Simulation summary

Compound	System	Method	Remark	Initial-state O 1s binding-energy shift (relative to its element's mean in the defect-free film) [eV]	Initial-state O 1s binding-energy shift (relative to the same atom without the defect) [eV]
amorphous In-Zn oxide (In:Zn = 5:1)	O atom (bonded to 3 In; to 4 In without the defect; 2.93 Å from the defect) at interstitial H (charge -1; as a hydroxyl; nearest metals Zn at 2.2 Å, In at 2.4 Å, In at 2.5 Å, In at 2.7 Å and In at 3.1 Å)	r2SCAN	not checked against measurements; a learned potential made the glass; the structure isn't a minimum in HSE06; it may ionize in a larger cell; metals trap two of the electrons, and in HSE06 such forms are almost never as stable as charge +1; includes a lasting rearrangement of the glass; without the cell's charged background, about 0.2 eV higher per unit of positive charge; with the core hole its sign may differ	-0.41	-0.43